Computed values

compound, symmetry, system, theory, remark, result
MnScLi2S4, P2/m, "Ti-on-Sc substitution (TiSc), site fraction 1/4", DFT-PBEsol, -, substitution energy 1.17 eV
In2Mg, P-62m, "(10-10) face, 19.4-Å-thick slab", DFT (LDA), doubtful: it includes the strain energy of another functional's geometry, γ_surf 0.70 J/m^2